Computed values

compound	system	functional	remark	result
bare α-Al2O3(0001)	surface Al atom (bonded to 3 O, and to S of the adsorbate; 0.5 Å above the adsorbate-free surface's top heavy atom) beside intact adsorbed COS, coverage 0.73 per nm²	HSE06 ΔSCF on r2SCAN+rVV10 geometries	its lab check passed, but had no case like this; its calibration, in a metal, may not carry over	Al 2p3/2 core ionization energy (relative to the vacuum level of the surface with no adsorbate, calibrated using one experimental peak) 79.12 eV
β-Si3N4(0001) with 6.0 OH and 6.0 NH per nm²	Al atom (bonded to O and 2 C, and to O of the surface) of intact adsorbed AlMe2(OiPr), coverage 0.67 per nm²	HSE06 ΔSCF on r2SCAN+rVV10 geometries	its lab check passed, but had no case like this; the surface is metastable, as it has a lower form; its calibration, in a metal, may not carry over	Al 2p3/2 core ionization energy (relative to the vacuum level of the surface with no adsorbate, calibrated using one experimental peak) 78.53 eV
OH/H-terminated GaAs(110) (one OH on each top-layer Ga, one H on each top-layer As)	Al atom (in C2H6Al; bonded to 2 C, and to 2 O of the surface) of the adsorbed product of the step O-H* + AlMe3 → O-AlMe2* + CH4, coverage 0.74 per nm²	HSE06 ΔSCF on r2SCAN+rVV10 geometries	its lab check passed, but had no case like this; the surface is metastable, as it has a lower form; its calibration, in a metal, may not carry over; the product may have lower forms	Al 2p3/2 core ionization energy (relative to the vacuum level of the surface with no adsorbate, calibrated using one experimental peak) 77.08 eV
clean Si0.5Ge0.5(100)-p(2×2) with buckled dimers	Al atom (in C4H10AlO; bonded to O and C, and to Ge of the surface) of reacted AlMe2(OiPr) (split into C4H10AlO (on Ge and Si) and CH3 (on Si)), coverage 0.82 per nm²	HSE06 ΔSCF on r2SCAN+rVV10 geometries	its lab check passed, but had no case like this; one random arrangement of the alloy; its calibration, in a metal, may not carry over; other products may be lower	Al 2p3/2 core ionization energy (relative to the vacuum level of the surface with no adsorbate, calibrated using one experimental peak) 79.12 eV
clean Al(111)	surface Al atom (bonded to 9 Al, and to Si of the adsorbate; 0.2 Å above the adsorbate-free surface's top heavy atom) beside intact adsorbed SiHCl3, coverage 0.91 per nm²	r2SCAN ΔSCF on r2SCAN+rVV10 geometries	its lab check passed, but had no case like this; partly dissociated, with a bond stretched by over 18%; at best metastable, as a reacted form is lower	Al 2p3/2 core-level binding energy relative to EF (calibrated against one experimental peak) 72.58 eV; binding energy offset of the aluminum 2p3/2 photoemission peak from the substrate's own peak -0.07 eV; Al 2p3/2 CLS in the initial-state approximation, relative to the substrate peak -0.07 eV; final-state relaxation term in BE(Al 2p3/2) − BE(substrate Al 2p3/2) 0.00 eV
hydroxylated rutile SnO2(110), 4.7 OH_t and 4.7 OH_b per nm²	Al atom (in C2H6Al; bonded to 2 C, and to 2 O of the surface) of the adsorbed product of the step O-H* + AlMe3 → O-AlMe2* + CH4, coverage 0.78 per nm²	PBEsol ΔSCF on r2SCAN+rVV10 geometries	its lab check passed, but had no case like this; its calibration, in a metal, may not carry over; the product may have lower forms	Al 2p3/2 core ionization energy (relative to the vacuum level of the surface with no adsorbate, calibrated using one experimental peak) 78.05 eV
amorphous SiO2 surface at a coverage of 4.1 F atoms per nm²	Al atom (bonded to 3 Cl, and to O of the surface) of intact adsorbed AlCl3, coverage 0.69 per nm²	r2SCAN ΔSCF on r2SCAN+rVV10 geometries	its lab check passed, but had no case like this; one small patch, and a learned potential made the glass; the surface is metastable, as it has a lower form; its calibration, in a metal, may not carry over	Al 2p3/2 core ionization energy (relative to the vacuum level of the surface with no adsorbate, calibrated using one experimental peak) 81.01 eV
bare RuAl(110)	surface Al atom (bonded to 6 Ru and 2 Al, and to C and Pt of the adsorbate; 0.2 Å above the adsorbate-free surface's top heavy atom) beside intact adsorbed Pt(MeCp)Me3, coverage 1.00 per nm²	RPBE ΔSCF on r2SCAN+rVV10 geometries	its lab check passed, but had no case like this; partly dissociated, with a bond stretched by over 18%; its calibration, in a metal, may not carry over; at best metastable, as a reacted form is lower	Al 2p3/2 core-level binding energy relative to EF (calibrated against one experimental peak) 72.54 eV
bare Cu(110)	Al atom (in C2H6Al; bonded to 2 C, and to 5 Cu of the surface) of the adsorbed product of the step AlMe3 → AlMe2* + Me*, coverage 0.93 per nm²	RPBE ΔSCF on r2SCAN+rVV10 geometries	its lab check passed, but had no case like this; its calibration, in a metal, may not carry over; the product may have lower forms	Al 2p3/2 core-level binding energy relative to EF (calibrated against one experimental peak) 72.66 eV